Computed values

CaLa₂Pd, (100)-cut slab, approximately 11 Å thick, indexed in the ordered unit cell, with Sr on the outermost Ca sites by GGA-PBEsol -> work function 2.68 eV
tetragonal phosphonium bromide (P4/nmm), free-standing 2D crystal, 2-layer-thick film by HSE06+D3 -> calculated band gap 4.73 eV
monoclinic Pd₅PtSn₈ (P2/m) by GGA-PBEsol -> volume 20.8 Å³ per atom
Mg2InBi (Pmmn), (001) surface, 10.5 Å film by DFT-LDA -> work function 3.58 eV